compound & space group & system & functional & remark & result \\
\hline
the gas-phase dissociation ReO(NH2) → Re(NH2) + O & - & - & CCSD(T)//ωB97X-D3(BJ) & not checked against measurements; some of this molecule's thresholds have a large triples correction & energy required to break the bond at T = 0 K 6.76 eV \\
lithium metatantalate (LiTaO$_{3}$) & R3c, no. 161 & structure type LiNbO$_{3}$, tensile axis ∥ [10-11], other σ$_{ij}$ = 0 & DFT (r2SCAN) & past the first instability in r2SCAN & bond distance r_Li–O (bond with the largest elongation, ε$_{tensile}$ = 15%) 3.230 Å; bond distance r_Li–O (bond with the largest elongation, ε$_{tensile}$ = 17.5%) 3.487 Å; bond distance r_Li–O (bond with the largest elongation, ε$_{tensile}$ = 18.9%) 3.622 Å; bond distance r_Li–O (bond with the largest elongation, ε$_{tensile}$ = 20%) 3.736 Å; bond distance r_Li–O (bond with the largest elongation, ε$_{tensile}$ = 21.2%) 3.851 Å; bond distance r_Li–O (bond with the largest elongation, ε$_{tensile}$ = 22.5%) 3.975 Å \\
nickel monoaluminide (NiAl) & Pm-3m, no. 221 & (110) biaxial tension, equal in-plane strains, zero out-of-plane normal stress & DFT (r2SCAN) & - & separation of the nickel–aluminum neighbours most extended by the load when biaxially strained by 0% 2.477 Å; separation of the nickel–aluminum neighbours most extended by the load when biaxially strained by 0.8% 2.497 Å; separation of the nickel–aluminum neighbours most extended by the load when biaxially strained by 2% 2.527 Å; separation of the nickel–aluminum neighbours most extended by the load when biaxially strained by 4% 2.576 Å; separation of the nickel–aluminum neighbours most extended by the load when biaxially strained by 6% 2.626 Å; separation of the nickel–aluminum neighbours most extended by the load when biaxially strained by 8% 2.675 Å \\
freestanding ZrO$_{2}$ membrane with (201) faces and 7 cation layers, derived from the antipolar orthorhombic Pbca polymorph & - & clean slab, indexed to a 10.1 × 5.3 × 5.1 Å bulk cell & r2SCAN+rVV10 & not checked against measurements; the k-mesh can miss a band edge & E$_{vac}$ − E$_{CBM}$(bulk) averaged over both faces 2.00 eV \\
dihafnium silicide (Hf$_{2}$Si) & I4/mcm, no. 140 & Si_Hf–V_Hf defect complex & PBEsol + transition-state theory with r2SCAN vibrations & the same calculation in r2SCAN missed its lab check on diffusion in compounds & log10 D$_{d}$ ∥ c (defect diffusivity in cm²/s, T = 300 °C) -17.9 \\
Au(111) with 3.4 Cl/nm² on the terrace & - & etch step *AuCl + *Cl → AuCl2(g) (the Au is an adatom, and takes Cl from the terrace), surface unit cell of 1.16 nm² & r2SCAN+rVV10 & not checked against measurements; the open-shell product is less sure & reaction energy including product desorption 2.29 eV; E$_{des}$(product) 2.83 eV; desorption energy of the gaseous product relative to its most stable adsorbed state found 2.93 eV \\
gaseous ZrMe4 & - & - & PBE0-D3(BJ) & - & d(Zr-C), centre to ligand 2.215 Å; q$_{IAO}$ of the central Zr 1.52 e; net atomic charge of the central zirconium atom by Bader partitioning 2.23 e \\
scission of surface-bound RhCl(PF$_{3}$) into surface-bound RhCl and PF$_{3}$ on Rh(111) predosed with O to 6.0 atoms/nm² & - & 1.01 nm² surface supercell & RPBE//rev-vdW-DF2 & the barrier may be too high, as the path starts above the reactants' lowest state; the layer rearranges into a higher form than its reference, and a lower one may exist; the barrier may be too low, as DFT didn't follow the whole path & activation energy from the adsorbed reactant 1.23 eV; reverse reaction barrier with respect to separately adsorbed products 1.48 eV; transition-state destabilisation relative to the clean surface, both energies referenced to the gas (positive = less stable) 1.53 eV \\